{"compound": "a-InGaZnO4 at a low density of 5.24 g/cm³", "system": "Ga atom (bonded to 4 O; 2.70 Å from the defect) at an O vacancy holding two H (charge 0; as two H on metals; the missing O was bonded to 2 Ga and 2 Zn; nearest metals Ga at 1.8 Å, Zn at 2.1 Å, Ga at 2.7 Å, Zn at 2.7 Å and Zn at 3.6 Å)", "method": "DFT-r2SCAN", "remark": "such values missed their lab check; a learned potential made the glass; includes a lasting rearrangement of the glass", "quadrupole coupling C_Q of ⁷¹Ga [MHz]": -14.4, "field-gradient asymmetry η": 0.84}